Sr2MgZn (P4/mmm), +1.12% shear, axes [100] and [001]
functional: PET-OMat-S (machine-learned potential)
E_strained − E_unstrained: 0.263 meV/atom
shear stress component: 0.218 GPa

Sr2SnO4 (strontium orthostannate) (Cmce), (100) biaxial strain, ε = -3%
functional: GGA-PBEsol
E_strained − E_unstrained: 21.27 meV/atom
mean in-plane stress (negative in compression): -8.019 GPa